Computed values

oxygen vacancy near the Al2O3/Al0.25Ga0.75N(0001) interface, 1.1 Å into the amorphous Al2O3 from interface 1, the Ga face, (0001), of Al0.25Ga0.75N against Al2O3, total charge 0, reaction: the O vacancy + H2 → 2 H on its cations
functional: r2SCAN
remark: one path at one site in one model; not checked against measurements
energy of the final state relative to the neutral site alone and H2 in the gas: -1.10 eV

HF-mediated Sc–O bond scission in the Sc2O3 model cluster Sc(OH)2(H2O)-OSc(OH)2(H2O) in water, 3 additional explicit H₂O, etchant at 1 mol L⁻¹, path starting with binding of the new group at the metal center
functional: B3LYP-D4/C-PCM
remark: this method missed its lab check; the metal has fewer neighbors than in many solids, so may react far more easily than its film; the metal may hold too few waters; ωB97M-V's barriers on metals are below measured ones; forms with a further bridge, which can be much lower, were left out
Gibbs energy rise at 25 °C (between the two points that set ωB97M-V's barrier): 34.4 kJ/mol

shorted metal-ferroelectric-metal structure of Pca2_1 Hf0.5Zr0.5O2(111) with Ru(0001) as top and bottom electrodes, 6 cation planes thick, ordered alloy, hcp Ru strained to fit the film, abrupt single-domain model, polarization counted from cubic fluorite, polarized from bottom to top, with one added O atom just under cation plane 6 from the bottom (by its place in the cubic fluorite), one per 45 Å², neutral cell, planes counted from the interface that the polarization points away from
functional: r2SCAN+rVV10
remark: not checked against measurements; the added atom left the layer that it was put in
defect-induced band shift relative to the Fermi level in cation plane 1: 0.04 eV
defect-induced band shift relative to the Fermi level in cation plane 2: 0.10 eV
defect-induced band shift relative to the Fermi level in cation plane 3: 0.16 eV
defect-induced band shift relative to the Fermi level in cation plane 4: 0.20 eV
defect-induced band shift relative to the Fermi level in cation plane 5: 0.19 eV
defect-induced band shift relative to the Fermi level in cation plane 6: 0.07 eV

N2H4* → 2 NH2* over rhodium(211) bearing 1.7 (EtCp) per nm², lateral cell area: 1.78 nm²
functional: harmonic transition-state theory on optB88-vdW//rev-vdW-DF2
remark: the same calculation in rev-vdW-DF2 missed its lab check on clean surfaces' barriers; any barrier to entering the layer is left out
log10 of the reaction probability per collision from the gas (300 °C, if the layer doesn't block it): 0.0

Pca2₁ HfO2 with 6.25% Er on cation sites, compensated by vacancies on 1.56% of O sites, on a (001) polar-phase template at 0% epitaxial strain, in its own energetically favored orientation, one Hf30Er2O63 quasirandom configuration
functional: r2SCAN+rVV10
remark: not checked against measurements
energy relative to the polar Pca21 film: 0.0 meV per formula unit

bare rutile TiO2(110), ordered monolayer of the sulfonic acid C18H38O3S (R-SO3H → RSO3* + H*, R = octadecyl, H* on a surface anion), 2-molecule cell, 5.23 molecules/nm²
functional: optB88-vdW on rev-vdW-DF2 geometries
remark: this kind of calculation missed its lab check; sensitive to the slab's thickness; such changes were mostly too negative; not every molecule is bonded to the surface; protons moved, so the layer isn't quite the equation's product
change in work function on coating (the step in the vacuum level, with no band bending): -0.99 eV

HfN in Fm-3m, no. 225, freestanding NW (wire axis ∥ [100], D = 0.44 nm), 6 atoms per unit cell, composition Hf3N3
functional: PBEsol + non-self-consistent spin-orbit coupling on rescaled r2SCAN geometries
remark: run without spin, though it may be magnetic
density of states at the Fermi level: 0.727 states/(eV atom)

HfO4Zr in Pc, no. 7, vacancy-Mg pair (VO–MgHf), polar orthorhombic phase, Hf and Zr in alternate (001) planes, charge -1, spin 1/2, on the O site with 2 Hf and 1 Zr at a mean 2.11 Å, about C1 symmetry, nucleus: O with 1 Hf at 2.07 Å and 2 Zr at 2.07 to 2.17 Å, 4.21 Å from the atom with the most spin
functional: PBEsol on HSE06 geometries
isotropic ¹⁷O hyperfine coupling a: -13.0 MHz
axial ¹⁷O hyperfine coupling b (A∥ = a + 2b): -1.58 MHz
quadrupole coupling eQVzz/h of ¹⁷O: -1.23 MHz
net spin on the atom (in its Voronoi cell): 0.028 electrons

zinc blende GaN with Li on 8.33% of the cation sites and P on 8.33% of the cation sites, stress-free, one quasi-random Ga40Li4P4N48 cell
functional: r2SCAN+rVV10
remark: not checked against measurements
energy relative to the wurtzite phase: -62.1 meV per formula unit

Si2N2O (amorphous, surface groups per nm²: 1.7 NH2, 3.4 OH, 3.4 NH), etch step (*NH)2(*O)SiF + HF(g) → (*NH)2SiF2 + *OH (HF breaking the Si-O back bond, with a neighbouring group of the surface as the proton's relay), at the Si initially coordinated to one F (1.59 Å), one O (1.64 Å) and two N (1.69, 1.71 Å), cleavage of its 1.64 Å bond, 1.18 nm² surface cell
functional: r2SCAN+rVV10
remark: one patch of a glass that a learned potential made; one site of one small amorphous model; the surface is metastable, as it has a lower form
zero-point correction to the activation barrier (from the adsorbed state): -0.09 eV
zero-point correction to the transition-state energy (relative to the separated reactants): -0.04 eV
zero-point correction to the adsorption energy before reaction: 0.05 eV

gas-phase dissociative electron attachment e⁻ + LaCl2(OEt) → LaCl2 + OEt⁻
functional: r2SCAN-D4//ωB97X-D3(BJ)
remark: not checked against measurements
thermochemical threshold energy at 0 K: 3.22 eV

Si2N2O-on-silicon system with (001) substrate orientation, N atom (bonded to 3 Si at 1.69 to 1.83 Å; 3.5 Å from the defect's centre; 0.3 Å into the Si from the interface) at an N vacancy (charge +1; 3.2 Å into the amorphous Si2N2O from the interface) in a stack
functional: HSE06 ΔSCF
remark: atoms' shifts narrowly missed their lab check; one small model of the interface
core-level N 1s binding-energy shift (relative to the same atom without the defect): 0.70 eV

β-Si3N4(0001) with NH2 and NH coverages of 6.0 and 6.0 nm⁻², etch step (*N)2(*NH)SiF + HF(g) + H2O(g) → (*N)2SiF2···*NH2 + H2O(g) (HF adding across the Si-N back bond (to *NH), with H2O as the proton's relay; biaxially strained by -4%), 1.38 nm² slab model
functional: rev-vdW-DF2//r2SCAN+rVV10
remark: not checked against measurements
co-adsorption energy of both molecules before reaction (negative if bound): -1.34 eV

the reaction Si3H8* → SiH3SiHSiH3* + H* on Si-terminated HfSi(210) (axes b < c < a)
functional: rev-vdW-DF2
remark: this method missed its lab check; the barrier may be too low, as DFT didn't follow the whole path
energy of the transition state relative to the gas-phase reactant: -1.84 eV

monoclinic ZrO2 (-111) slab, initially bare and then modified by exchanging O for 2 F (10.5 per nm²), recoil ejection of ZrF from the surface, ZrF with its bridging ligands kicked collectively along the outward normal, 3 Zr–O + 4 Zr–F + 1 F–Zr bonds to the surface, Zr depth 4.33 Å below the top atom, cell area 1.33 nm², 0 K
functional: RPBE on r2SCAN geometries
remark: not checked against measurements
frozen-atom removal energy (to take neutral ZrF far away with every atom frozen): 18.72 eV

reactant complex of the gas-phase abstraction Cu(P(CH3)3)(acac) + O → Cu(CH3C(O)CHC(CH2)O)(P(CH3)3) + OH, triplet; acac: acetylacetonate
functional: ωB97X-D3(BJ)
C-H distance (bond that the reaction breaks): 1.10 Å
C-H Mayer bond order (bond that the reaction breaks): 0.95
O-H distance (bond that the reaction forms): 5.02 Å
O-H Mayer bond order (bond that the reaction forms): 0.00